Q: What does DFT-PBEsol give for tetragonal O5Se2Sn2Y2 (I4/mmm, No. 139) (at 4 GPa)?
A: The V/N is 16.4 Å³ per atom.

Q: What does DFT-PBEsol give for rhombohedral Cd3Ga2O6 (R3m, No. 160)?
A: The V/N is 13.2 Å³ per atom.

Q: What does DFT-PBEsol give for rhombohedral Cd3InO6Sc (R3m, No. 160) (at 10 GPa)?
A: The theoretical smallest direct gap is 0.600 eV.

Q: What does SevenNet-0 (machine-learned potential) give for rhombohedral AlGaIn2O6 (R3, No. 146)?
A: The V/N is 11.1 Å³ per atom.